clean (100) surface of nickel, etch step CH3Cl(g) → CH3 (on 2 Ni) + Cl (on 4 Ni) (CH3Cl breaking its C-Cl bond), 0.96 nm² cell | rev-vdW-DF2//r²SCAN+rVV10 (remark: not checked against measurements) | adsorption energy before reaction (negative if bound) -0.54 eV | reaction energy (from the separated reactants to the product) -2.17 eV
amorphous indium gallium zinc oxide with an atomic ratio of In:Ga:Zn = 1:3:6, H atom (of a hydroxyl; nearest O at 0.967 and 2.54 Å; its O has Zn at 2.02 Å (which has 4 O), Ga at 2.10 Å (5 O), Zn at 2.28 Å (3 O)) at interstitial H (charge -1; as a hydroxyl; nearest metals Zn at 2.3 Å, Zn at 2.5 Å, Ga at 2.6 Å, Ga at 2.6 Å and Zn at 2.7 Å) | HSE06 on r²SCAN geometries (remark: such values missed their lab check, which had only other elements; a learned potential made the glass; it may ionize in a larger cell; metals trap two of the electrons, and in HSE06 such forms are almost never as stable as charge +1) | quadrupole coupling C_Q of ²H 0.303 MHz | field-gradient asymmetry η 0.01
initially clean Mo(110) with 3.6 F atoms added per nm², recoil ejection of MoF from the surface, kick along the outward normal to the group MoF as a whole with ligands that it shared with its neighbours, which has 10 Mo-Mo and 2 F-Mo bonds to the surface and whose Mo lies 1.43 Å below the highest atom, 0.84 nm² cell at 0 K, one trajectory after a recoil of 9.093 eV | r²SCAN molecular dynamics | kinetic energy of the MoF along the normal (at 14.61 fs) 7.76 eV | kinetic energy of the MoF along the normal (at 29.61 fs) 5.97 eV | kinetic energy of the MoF along the normal (at 46.19 fs) 4.63 eV | kinetic energy of the MoF along the normal (at 64.3 fs) 3.58 eV | kinetic energy of the MoF along the normal (at 85.42 fs) 2.53 eV | kinetic energy of the MoF along the normal (at 114.84 fs) 1.56 eV
HCOOH* dissociation into HCO* and OH* on Ru(0001) with 2.9 preadsorbed CH₂CHCH₂ per nm², 1.02 nm² cell | harmonic transition-state theory on RPBE//rev-vdW-DF2 (remark: an adsorbed state may be short-lived) | log10 of the backward rate constant in s⁻¹ (300 °C, per site at unit coverages) 8.7
monoclinic hafnium(IV) oxide (P2₁/c), S incorporated on the O sublattice next to Mg incorporated on the Hf sublattice, in its lowest form at each charge | HSE06 (remark: a charge isn't stable at this strain; not checked against measurements) | change in formation energy at -1% strain under uniaxial stress along [100] (charge 0) 146 meV
wurtzite AlN (P63mc), P on N's site, net spin 1 μB at charge +1 and 0 μB at charge 0 | DD-r²SCAN + one-dimensional multiphonon theory with HSE06 coupling (remark: from an extrapolated curve; depends on where the coupling is taken; such values missed their lab check badly, and real capture can be far faster) | direct multiphonon capture cross-section at 300 K (hole capture at charge 0) 1.8e-15 cm²
reaction Ti(C6H6)2* → Ti(cyclo[CCHCHCHCHCH])(C6H6)* + H* on Si/Ti-terminated C54-TiSi2(131) (axes a < b < c) | harmonic transition-state theory on rev-vdW-DF2 (remark: this method missed its lab check on barriers; the barrier may be too low, as DFT didn't follow the whole path) | log10 of the forward rate constant in s⁻¹ (200 °C) 7.1 | log10 of the forward rate constant in s⁻¹ (300 °C) 7.8 | log10 of the forward rate constant in s⁻¹ (400 °C) 8.4 | log10 of the backward rate constant in s⁻¹ (300 °C, per site at unit coverages) -6.1 | log10 of the reaction probability per collision from the gas (300 °C) 0.0
amorphous InGaZnO₄ with 6.9 OH/nm², band of the Ga-O stretch of OH bonded to Ga (one mode per cell) at the reacting site after the step O-H* + Si(OEt)4 → O-Si(OEt)3* + EtOH, 1.2 nm² cell | rev-vdW-DF2 (remark: one small patch, and a learned potential made the glass; the product may have lower forms) | mean length of the stretching bonds 1.797 Å